Simulation summary

DFT (r2SCAN) run on interstitial hydrogen in amorphous indium gallium oxide (In:Ga = 1:5), charge +1 (hydroxyl), O–Ga bond lengths 1.90 and 2.06 Å, H to next O 1.95 Å (remark: a learned potential made the glass; this method's wavenumbers just missed their lab check) finished: harmonic ν(O-H) = 3528 cm^-1, O–H bond distance = 0.977 Å, Bader net charge on hydrogen = 0.63 e
DFT (r2SCAN) run on interstitial hydrogen in amorphous gallium zinc oxide (Ga:Zn = 2:1), defect charge +1, hydroxyl bridging Ga and Zn via its O, with bonds of 1.84 and 1.89 Å respectively, H to next O 1.74 Å (remark: a learned potential made the glass; this method's wavenumbers just missed their lab check) finished: harmonic ν(O-H) = 3265 cm^-1, O–H bond distance = 0.987 Å, Bader net charge on hydrogen = 0.64 e
DFT (r2SCAN) run on interstitial hydrogen in amorphous indium gallium zinc oxide (In:Ga:Zn = 5:1:3), +1 charge, hydroxyl H on an O linked to Zn at 2.03 Å and In at 2.36, 2.39 Å, next O at 2.27 Å from H (remark: a learned potential made the glass; this method's wavenumbers just missed their lab check) finished: harmonic ν(O-H) = 3705 cm^-1, O–H bond distance = 0.969 Å, Bader net charge on hydrogen = 0.57 e
DFT (r2SCAN) run on H_i in a-Ga₂O₃, charge +1 (hydroxyl), O–Ga bond lengths 1.89 and 1.97 Å, H to next O 1.83 Å (remark: a learned potential made the glass; this method's wavenumbers just missed their lab check) finished: harmonic ν(O-H) = 3453 cm^-1, O–H bond distance = 0.979 Å, Bader net charge on hydrogen = 0.62 e
DFT (r2SCAN) run on interstitial hydrogen in amorphous indium gallium zinc oxide (In:Ga:Zn = 4:1:1), charge +1 (hydroxyl), O–In bond lengths 2.19 and 2.20 Å, H to next O 1.72 Å (remark: a learned potential made the glass; this method's wavenumbers just missed their lab check) finished: harmonic ν(O-H) = 3372 cm^-1, O–H bond distance = 0.983 Å, Bader net charge on hydrogen = 0.61 e
DFT (r2SCAN) run on low-density a-InGaZnO₄ (4.75 g/cm³) with interstitial H, defect charge +1, hydroxyl bridging Ga and In via its O, with bonds of 1.89 and 2.17 Å respectively, H to next O 1.91 Å (remark: a learned potential made the glass; this method's wavenumbers just missed their lab check) finished: harmonic ν(O-H) = 3516 cm^-1, O–H bond distance = 0.977 Å, Bader net charge on hydrogen = 0.63 e
DFT (r2SCAN) run on interstitial H in amorphous In-Ga oxide (In:Ga = 1:1), charge +1, as a hydroxyl whose O is bonded to In at 2.18 Å, In at 2.18 Å, In at 2.39 Å, with the next O 1.96 Å from H (remark: a learned potential made the glass; this method's wavenumbers just missed their lab check) finished: harmonic ν(O-H) = 3542 cm^-1, O–H bond distance = 0.976 Å, Bader net charge on hydrogen = 0.60 e
DFT (r2SCAN) run on interstitial H in amorphous In-Zn oxide (In:Zn = 1:1), charge +1, as a hydroxyl whose O is bonded to In at 2.19 Å, In at 2.27 Å, In at 2.29 Å, with the next O 1.81 Å from H (remark: a learned potential made the glass; this method's wavenumbers just missed their lab check) finished: harmonic ν(O-H) = 3303 cm^-1, O–H bond distance = 0.987 Å, Bader net charge on hydrogen = 0.62 e
DFT (r2SCAN) run on H_i in a-In₂O₃, charge +1, hydroxyl O bonded to In at 2.19, 2.32 and 2.43 Å, next O at 1.9 Å from H (remark: a learned potential made the glass; this method's wavenumbers just missed their lab check) finished: harmonic ν(O-H) = 3513 cm^-1, O–H bond distance = 0.976 Å, Bader net charge on hydrogen = 0.58 e
DFT (r2SCAN) run on interstitial hydrogen in amorphous indium gallium zinc oxide (In:Ga:Zn = 1:3:2), defect charge +1, hydroxyl bridging Zn and In via its O, with bonds of 1.97 and 2.11 Å respectively, H to next O 1.89 Å (remark: a learned potential made the glass; this method's wavenumbers just missed their lab check) finished: harmonic ν(O-H) = 3345 cm^-1, O–H bond distance = 0.985 Å, Bader net charge on hydrogen = 0.62 e
DFT (r2SCAN) run on interstitial H in amorphous In-Ga-Zn oxide (In:Ga:Zn = 1:4:1), charge +1, as a hydroxyl whose O is bonded to Zn at 1.90 Å, Zn at 1.95 Å, Ga at 2.26 Å, with the next O 1.58 Å from H (remark: a learned potential made the glass; this method's wavenumbers just missed their lab check) finished: harmonic ν(O-H) = 2920 cm^-1, O–H bond distance = 1.005 Å, Bader net charge on hydrogen = 0.63 e
DFT (r2SCAN) run on interstitial hydrogen in amorphous indium gallium oxide (In:Ga = 2:1), charge +1 (hydroxyl), O–In bond lengths 2.15 and 2.16 Å, H to next O 2.22 Å (remark: a learned potential made the glass; this method's wavenumbers just missed their lab check) finished: harmonic ν(O-H) = 3666 cm^-1, O–H bond distance = 0.969 Å, Bader net charge on hydrogen = 0.56 e
DFT (r2SCAN) run on interstitial hydrogen in amorphous indium gallium zinc oxide (In:Ga:Zn = 2:1:2), charge +1 (hydroxyl), O–In bond lengths 2.08 and 2.15 Å, H to next O 1.74 Å (remark: a learned potential made the glass; this method's wavenumbers just missed their lab check) finished: harmonic ν(O-H) = 3322 cm^-1, O–H bond distance = 0.985 Å, Bader net charge on hydrogen = 0.61 e
DFT (r2SCAN) run on interstitial hydrogen in amorphous indium gallium zinc oxide (In:Ga:Zn = 2:2:1), charge -1 (hydroxyl), O–In bond lengths 2.14 and 2.15 Å, H to next O 2.36 Å (remark: a learned potential made the glass; this method's wavenumbers just missed their lab check) finished: harmonic ν(O-H) = 3783 cm^-1, O–H bond distance = 0.963 Å, Bader net charge on hydrogen = 0.56 e
DFT (r2SCAN) run on interstitial hydrogen in amorphous indium zinc oxide (In:Zn = 5:1), charge +1, hydroxyl O bonded to In at 2.26, 2.30 and 2.33 Å, next O at 1.57 Å from H (remark: a learned potential made the glass; this method's wavenumbers just missed their lab check) finished: harmonic ν(O-H) = 2889 cm^-1, O–H bond distance = 1.007 Å, Bader net charge on hydrogen = 0.63 e
DFT (r2SCAN) run on interstitial H in amorphous In-Zn oxide (In:Zn = 1:3), charge +1, as a hydroxyl whose O is bonded to Zn at 1.91 Å, Zn at 1.93 Å, with the next O 1.73 Å from H (remark: a learned potential made the glass; this method's wavenumbers just missed their lab check) finished: harmonic ν(O-H) = 3158 cm^-1, O–H bond distance = 0.992 Å, Bader net charge on hydrogen = 0.62 e